Calculated properties

B2GP-PLYP-D3(BJ)//ωB97X-D3(BJ) run on reaction AlH2(NH2)(g) + e⁻ → AlH2(g) + NH2⁺(g) + 2e⁻ (remark: not checked against measurements) finished: thermochemical threshold at 0 K = 15.71 eV
ωB97M-V//ωB97X-D3(BJ) run on gas-phase dissociative electron attachment e⁻ + ZnEt(nBu) → Zn(nBu) + C2H5⁻ (remark: not checked against measurements) finished: thermochemical threshold at 0 K = 3.10 eV
ωB97M-V//ωB97X-D3(BJ) run on gas-phase dissociative electron attachment e⁻ + GaMe(SH) → Ga(SH) + CH3⁻ (remark: not checked against measurements) finished: thermochemical threshold at 0 K = 1.06 eV
B2GP-PLYP-D3(BJ)//ωB97X-D3(BJ) run on reaction BCl2(NCO)(g) + e⁻ → BCl2(g) + NCO⁺(g) + 2e⁻ (remark: not checked against measurements) finished: thermochemical threshold at 0 K = 17.47 eV
r2SCAN-D4//ωB97X-D3(BJ) run on the gas-phase ion-pair formation e⁻ + GeMeI → GeI⁺ + CH3⁻ + e⁻ (remark: not checked against measurements) finished: thermochemical threshold at 0 K = 9.84 eV
CCSD(T)//ωB97X-D3(BJ) run on reaction SiHF2Cl(g) + e⁻ → SiHF2⁺(g) + Cl⁻(g) + e⁻ (remark: not checked against measurements) finished: thermochemical threshold at 0 K = 9.84 eV
ωB97M-V//ωB97X-D3(BJ) run on capture of a free electron by vapor-phase La(SH)2 with dissociation to La(SH)⁻ + SH (remark: not checked against measurements) finished: thermochemical threshold at 0 K = 2.92 eV
PBE0-D3(BJ)//ωB97X-D3(BJ) run on reaction ReO2Cl2(g) + e⁻ → ReO2Cl⁺(g) + Cl⁻(g) + e⁻ (remark: not checked against measurements) finished: thermochemical threshold at 0 K = 9.53 eV
ωB97M-V//ωB97X-D3(BJ) run on the gas-phase dissociative ionization e⁻ + CoCp(OH2) → Co(OH2)⁺ + Cp + 2 e⁻ (remark: not checked against measurements; an electronic state is unsure) finished: thermochemical threshold at 0 K = 9.42 eV
ωB97M-V//ωB97X-D3(BJ) run on gas-phase dissociative electron attachment e⁻ + CoCl2(NMe3) → CoCl(NMe3) + Cl⁻ (remark: not checked against measurements) finished: thermochemical threshold at 0 K = 0.19 eV
CCSD(T)//ωB97X-D3(BJ) run on the gas-phase dissociative ionization e⁻ + InBr3 → InBr2 + Br⁺ + 2 e⁻ (remark: not checked against measurements) finished: thermochemical threshold at 0 K = 14.82 eV
B2GP-PLYP-D3(BJ)//ωB97X-D3(BJ) run on formation of the Bi(OH)2⁺/OH⁻ ion pair in electron collisions with free Bi(OH)3 molecules (remark: not checked against measurements) finished: thermochemical threshold at 0 K = 9.08 eV
ωB97M-V//ωB97X-D3(BJ) run on gas-phase dissociative electron attachment e⁻ + ZnMe(OH) → Zn(OH) + CH3⁻ (remark: not checked against measurements) finished: thermochemical threshold at 0 K = 3.21 eV
r2SCAN-D4//ωB97X-D3(BJ) run on gas-phase dissociative ionization e⁻ + Cu(nacnac)(CO) → Cu(CO) + nacnac⁺ (rearranged) + 2 e⁻, nacnac: N,N'-dimethyl-2,4-pentanediiminato (remark: not checked against measurements) finished: thermochemical threshold at 0 K = 9.14 eV
PBE0-D3(BJ)//ωB97X-D3(BJ) run on the gas-phase dissociative electron attachment e⁻ + SiEt(OMe) → SiEt + OCH3⁻ (remark: not checked against measurements) finished: thermochemical threshold at 0 K = 3.07 eV
r2SCAN-D4//ωB97X-D3(BJ) run on the gas-phase dissociative ionization e⁻ + SbHMe2 → SbHMe + CH3⁺ + 2 e⁻ (remark: not checked against measurements) finished: thermochemical threshold at 0 K = 12.39 eV
r2SCAN-D4//ωB97X-D3(BJ) run on gas-phase dissociative electron attachment e⁻ + dmp → (CH3)2NCH2CHCH2 + H⁻, parent molecule: 3-dimethylaminopropyl radical (remark: not checked against measurements) finished: thermochemical threshold at 0 K = 0.92 eV
ωB97M-V//ωB97X-D3(BJ) run on ion-pair production in the gas phase (e + [CuBr]2 → CuBr⁺ + CuBr⁻ + e) (remark: not checked against measurements) finished: thermochemical threshold at 0 K = 10.42 eV
PBE0-D3(BJ)//ωB97X-D3(BJ) run on S-loss channel forming IrS2⁻ in DEA to gaseous IrS3 (remark: not checked against measurements) finished: thermochemical threshold at 0 K = 0.93 eV
ωB97M-V//ωB97X-D3(BJ) run on gas-phase dissociative ionization e⁻ + PdCp → Pd⁺ + Cp + 2 e⁻ (remark: not checked against measurements; a structure keeps a stray imaginary mode) finished: thermochemical threshold at 0 K = 10.00 eV
CCSD(T)//ωB97X-D3(BJ) run on the gas-phase dissociative ionization e⁻ + CF2BrCF2Br → CF2BrCFBr + F⁺ + 2 e⁻, parent molecule: 1,2-dibromotetrafluoroethane finished: thermochemical threshold at 0 K = 22.21 eV
PBE0-D3(BJ)//ωB97X-D3(BJ) run on gas-phase dissociative electron attachment e⁻ + LaMe2 → LaMe⁻ + CH3 (remark: not checked against measurements) finished: thermochemical threshold at 0 K = 1.92 eV
PBE0-D3(BJ)//ωB97X-D3(BJ) run on gas-phase dissociative ionization e⁻ + GaMe2Cl → GaMeCl⁺ + CH3 + 2 e⁻ (remark: not checked against measurements) finished: thermochemical threshold at 0 K = 10.09 eV
CCSD(T)//ωB97X-D3(BJ) run on the gas-phase dissociative electron attachment e⁻ + BS → B + S⁻ (remark: not checked against measurements) finished: thermochemical threshold at 0 K = 3.61 eV